First-principles data

With r²SCAN, we obtain for a neutral Ti monovacancy in Ti2InN MAX phase (Ti-rich growth conditions) a defect formation energy of 2.50 eV.
With r²SCAN, we obtain for a neutral Zn vacancy in Zn4B6O13 (space group I-43m) (Zn-rich) a defect formation energy of 6.72 eV.
Calculations on a neutral Y vacancy in Y2Ir3Si5 (space group Ibam) (Y-rich) with r²SCAN yield a defect formation energy of 4.79 eV.
With r²SCAN, we obtain for a neutral Mg monovacancy in Mg2Ir5GaB2 (space group P4/mbm) (Mg-rich growth conditions) a defect formation energy of 3.24 eV.
Calculations on a neutral S monovacancy in graţianite (Bi2MnS4) (Wyckoff position 4i (0.17, 0, 0.68), S-rich limit) with r²SCAN yield a defect formation energy of 1.99 eV.
With r²SCAN, we obtain for a neutral Ho monovacancy in double perovskite Ba2HoRuO6 (Ho-rich growth conditions) a defect formation energy of 11.38 eV.
Calculations on a neutral O monovacancy in BaAl4O7 (space group Pmn21) (4b lattice site, (x, y, z) = (0.13, 0.73, 0.83), O-rich chemical potential limit) with r²SCAN yield a defect formation energy of 6.20 eV.
Calculations on a neutral Sn monovacancy in 4H-tin(IV) sulfide (space group P63mc) (Sn-rich growth conditions) with r2SCAN+rVV10 yield a defect formation energy of 3.94 eV.
Calculations on a neutral O monovacancy in cubic magnesium peroxide (O-rich growth conditions) with r²SCAN yield a defect formation energy of 1.04 eV.
With r²SCAN, we obtain for a neutral K monovacancy in K6CuSi2O8 (space group P-1) (Wyckoff position 2i (0.35, 0.67, 0.33), K-rich limit) a defect formation energy of 2.91 eV.
With r²SCAN, we obtain for a neutral Co vacancy in Co2CrGa (space group Fm-3m) (Co-rich) a defect formation energy of 1.43 eV.
With r²SCAN, we obtain for a neutral C monovacancy in Zr3Ta2C5 (space group R-3m) (6c position, (x, y, z) = (0, 0, 0.3), carbon-rich environment) a defect formation energy of 0.91 eV.
With r²SCAN, we obtain for a neutral Zn monovacancy in strontium zinc oxide (space group Pnma) (Zn-rich growth conditions) a defect formation energy of 5.14 eV.
Calculations on a neutral O vacancy in BaYMn2O5 (space group P4/nmm) (site 8j at 0.01 0.01 0.68, O-rich) with r2SCAN+U yield a defect formation energy of 4.20 eV.
With r²SCAN, we obtain for a neutral Ru monovacancy in RuGa3 (space group P42/mnm) (Ru-rich growth conditions) a defect formation energy of 3.52 eV.
Calculations on a neutral Ni monovacancy in L10 NiCu (Ni-rich growth conditions) with r²SCAN yield a defect formation energy of 1.06 eV.
With r²SCAN, we obtain for a neutral O monovacancy in PZT 50/50 (space group P4mm) (Wyckoff position 4d at (0.26, 0.26, 0.35), in the O-rich limit) a defect formation energy of 5.35 eV.
With r²SCAN, we obtain for a neutral La monovacancy in LaY3S6 (space group P21/m) (La-rich growth conditions) a defect formation energy of 8.94 eV.
Calculations on a neutral C monovacancy in ErNiC2 (space group Amm2) (C-rich growth conditions) with r²SCAN yield a defect formation energy of 1.82 eV.
Calculations on a neutral O vacancy in Sn4O(PO4)2 (space group P21/c) (site 4e at 0.46 0.63 0.06, O-rich) with r²SCAN yield a defect formation energy of 4.26 eV.
Calculations on a neutral Si monovacancy in ZrMnSi2 (space group Immm) (Wyckoff position 4f at (0.26, 0.5, 0), in the Si-rich limit) with r²SCAN yield a defect formation energy of 2.13 eV.
Calculations on a neutral Ga monovacancy in ErIrGa (space group Pnma) (Ga-rich growth conditions) with r²SCAN yield a defect formation energy of 2.51 eV.
With r²SCAN, we obtain for a neutral W monovacancy in hexagonal tungsten disilicide (space group P6222) (W-rich growth conditions) a defect formation energy of 1.77 eV.
Calculations on a neutral Nb vacancy in NbPdSi (space group Pnma) (Nb-rich) with r²SCAN yield a defect formation energy of 2.34 eV.
With r²SCAN, we obtain for a neutral Ge monovacancy in Fe2AlGe (space group Fm-3m) (Ge-rich growth conditions) (remark: ends as Fe on Ge's site beside a vacancy of Fe) a defect formation energy of 0.02 eV.
With r²SCAN, we obtain for a neutral S monovacancy in HP2-silicon disulfide (4e (0.26, 0.14, 0.25), S-rich environment) a defect formation energy of 2.34 eV.
With r²SCAN, we obtain for a neutral Se monovacancy in α-BaCu2Se2 (4c position, (x, y, z) = (0.34, 0.25, 0.46), selenium-rich environment) (remark: ends as Cu on Se's site beside a vacancy of Cu) a defect formation energy of 3.10 eV.
Calculations on a neutral Ca monovacancy in chalcopyrite CaGeN2 (Ca-rich growth conditions) with r²SCAN yield a defect formation energy of 5.42 eV.
Calculations on a neutral Co monovacancy in CoRu7 (space group P-6m2) (Co-rich growth conditions) with r²SCAN yield a defect formation energy of 2.13 eV.
With r²SCAN, we obtain for a neutral W vacancy in HgWO4 (space group C2/c) (W-rich) a defect formation energy of 12.35 eV.
Calculations on a neutral Ni vacancy in Ni2SiO4 (space group Fd-3m) (Ni-rich) with r2SCAN+U yield a defect formation energy of 4.72 eV.
With r2SCAN+rVV10, we obtain for a neutral Zr vacancy in 1T-ZrS2 (space group P-3m1) (Zr-rich) a defect formation energy of 8.06 eV.